First-principles data

1. ZrO2(-111) (monoclinic, hydroxylated, bridging OH at 4.5 nm⁻²), surface Zr atom (bonded to 6 O, and to S of the adsorbate; 1.2 Å below the adsorbate-free surface's top heavy atom) beside reacted BuSH (split into C4H9S (on Zr) and H (on O)), areal coverage of 0.75 per square nanometer: r²SCAN ΔSCF on r²SCAN+rVV10 geometries (remark: its lab check passed, but had no case like this; its calibration, in a metal, may not carry over; other products may be lower; less sure for a transition metal in a compound) Zr 3d5/2 binding energy (referenced to the vacuum level of the adsorbate-free surface, calibrated to one measured line) 186.03 eV
2. β-Si3N4 (0001) with surface densities of 6.0 nm⁻² for NH2 and 6.0 nm⁻² for NH, Zr atom (in Cl3Zr; bonded to 3 Cl, and to 4 N of the surface) of the adsorbed product of the step N-H* + ZrCl4 → N-ZrCl3* + HCl, areal coverage of 0.67 per square nanometer: r²SCAN ΔSCF on r²SCAN+rVV10 geometries (remark: its lab check passed, but had no case like this; its calibration, in a metal, may not carry over; the product may have lower forms; less sure, as electrons probably drifted into a level that the hole pulls down; less sure for a transition metal in a compound) Zr 3d5/2 binding energy (referenced to the vacuum level of the adsorbate-free surface, calibrated to one measured line) 185.41 eV
3. OH-terminated α-cristobalite SiO2(101) bearing 4.9 single Si–OH groups per square nanometer, Zr atom (in C11H24N3Zr; bonded to 3 N and 5 C, and to O of the surface) of reacted ZrCp(NMe2)3 (turned into C11H24N3Zr (with H from the slab, on O)), areal coverage of 0.61 per square nanometer: r²SCAN ΔSCF on r²SCAN+rVV10 geometries (remark: its lab check passed, but had no case like this; its calibration, in a metal, may not carry over; other products may be lower; less sure for a transition metal in a compound) Zr 3d5/2 binding energy (referenced to the vacuum level of the adsorbate-free surface, calibrated to one measured line) 186.46 eV
4. hydroxylated (-111) face of monoclinic-phase HfO2 bearing 2.3 terminal and 2.3 bridging OH groups per square nanometer, Zr atom (bonded to 4 N, and to 2 O of the surface) of intact adsorbed Zr(NMe2)4, areal coverage of 0.76 per square nanometer: r²SCAN ΔSCF on r²SCAN+rVV10 geometries (remark: its lab check passed, but had no case like this; its calibration, in a metal, may not carry over; at best metastable, as a reacted form is lower; less sure for a transition metal in a compound) Zr 3d5/2 binding energy (referenced to the vacuum level of the adsorbate-free surface, calibrated to one measured line) 186.05 eV
5. Ru(0001), with a quarter layer of O in hcp hollows (2×2), Zr atom (bonded to 4 N, and to O and Ru of the surface) of intact adsorbed Zr(NMe2)4, coverage 0.99 per nm²: PBEsol ΔSCF on r²SCAN+rVV10 geometries (remark: its lab check passed, but had no case like this; its calibration, in a metal, may not carry over; less sure for a transition metal in a compound) BE(Zr 3d5/2) relative to the Fermi edge with single-line experimental calibration 179.95 eV
6. gaseous tetraethoxozirconium (Zr(OEt)4), Zr atom (bonded to 4 O), in the isolated-molecule limit: HSE06 ΔSCF on r²SCAN+rVV10 geometries (remark: its lab check passed, but lacked some of these elements; its calibration, in a metal, may not carry over; less sure for a transition metal in a compound) Zr 3d5/2 binding energy (referenced to the vacuum level, calibrated to one measured line) 186.78 eV
7. gaseous tetrakis(tert-butoxo)zirconium (Zr(OtBu)4), Zr atom (bonded to 4 O), in the isolated-molecule limit: HSE06 ΔSCF on r²SCAN+rVV10 geometries (remark: its lab check passed, but lacked some of these elements; its calibration, in a metal, may not carry over; less sure for a transition metal in a compound) Zr 3d5/2 binding energy (referenced to the vacuum level, calibrated to one measured line) 186.50 eV
8. clean Cu(111) surface, Zr atom (bonded to 4 Cl, and to 5 Cu of the surface) of intact adsorbed ZrCl4, areal coverage of 1.14 per square nanometer: r²SCAN ΔSCF on r²SCAN+rVV10 geometries (remark: its lab check passed, but had no case like this; its calibration, in a metal, may not carry over; less sure for a transition metal in a compound) BE(Zr 3d5/2) relative to the Fermi edge with single-line experimental calibration 180.59 eV